With PBEsol, we obtain for ordered In₀.₇₅Ga₀.₂₅Te₀.₂₅S₀.₇₅ [Pm] a lowest zone-center optical phonon frequency (negative if imaginary) of 38.44 cm⁻¹.
With BEEF-vdW, we obtain for CaPdO3 [P63/mmc] a lowest zone-center optical phonon frequency (negative if imaginary) of -186.4 cm⁻¹.
Calculations on La2CdZnAs2O2 [P-4m2] with BEEF-vdW yield a lowest zone-center optical phonon frequency (negative if imaginary) of 56.51 cm⁻¹.
With vdW-DF2, we obtain for Sc₂SSe₂ [R3m] a lowest zone-center optical phonon frequency (negative if imaginary) of 62.45 cm⁻¹.
With SevenNet-0 (machine-learned potential), we obtain for Hf5C4N [R-3m] a lowest zone-center optical phonon frequency (negative if imaginary) of 67.15 cm⁻¹.
With r²SCAN, we obtain for fluorite-type nickel disilicide a lowest zone-center optical phonon frequency (negative if imaginary) of 318.4 cm⁻¹.
With MACE-MPA-0 (machine-learned potential), we obtain for CuTlTe₂ [P4̄m2] a lowest zone-center optical phonon frequency (negative if imaginary) of 32.51 cm⁻¹.
Calculations on Mn4NO [I41md] with PET-OMat-S (machine-learned potential) (remark: not the ground state; doubtful: it relaxed to a cell whose proportions differ from the given one's by over 8%) yield a lowest zone-center optical phonon frequency (negative if imaginary) of -133.9 cm⁻¹.
Calculations on TiNbF6 [Fm-3m] with SevenNet-0 (machine-learned potential) yield a lowest zone-center optical phonon frequency (negative if imaginary) of -38.55 cm⁻¹.
Calculations on ordered In₀.₅Al₀.₅Ag₃ [P4/mmm] with PBEsol yield a lowest zone-center optical phonon frequency (negative if imaginary) of 72.50 cm⁻¹.
With r2SCAN+D3(BJ)-ATM, we obtain for C₇H₄BrNS [P2₁] a lowest zone-center optical phonon frequency (negative if imaginary) of 28.16 cm⁻¹, a mean electronic dielectric constant ε∞ of 3.236 and a static refractive index n(0) averaged over directions of 1.799.
Calculations on Cu₃BiSe₄ [I4̄2m] with PET-OMat-S (machine-learned potential) yield a lowest zone-center optical phonon frequency (negative if imaginary) of 51.60 cm⁻¹.
Calculations on α-manganese sulphate (-1.2% (001) biaxial strain) with PBEsol yield a lowest zone-center optical phonon frequency (negative if imaginary) of 80.47 cm⁻¹.
With PBEsol, we obtain for Al₂SiSe [R3̄m] a lowest zone-center optical phonon frequency (negative if imaginary) of 77.85 cm⁻¹.
With MACE-MPA-0 (machine-learned potential), we obtain for Mn2GaS4 [Fd-3m] (remark: not the ground state) a lowest zone-center optical phonon frequency (negative if imaginary) of 89.71 cm⁻¹.
With Stillinger-Weber (force field), we obtain for Cd₃Hg₂ZnSe₆ [P3m1] a lowest zone-center optical phonon frequency (negative if imaginary) of 26.86 cm⁻¹.